Simulation summary

r2SCAN+rVV10 predicts that a surface Ni atom (bonded to 4 Si, and to S of the adsorbate; 0.1 Å above the adsorbate-free surface's top heavy atom) beside intact adsorbed COS on clean NiSi(010) slab (Miller indices referred to the Pnma cell with b shortest) (adsorption density 0.89 nm⁻²) (remark: the thin slab distorts; the surface is metastable, as it has a lower form) has a minimum bond distance r_min(Ni–Si) of 2.23 Å, a Ni-Si bond length (max) of 2.33 Å and a Ni–S(ads) bond length of 2.40 Å.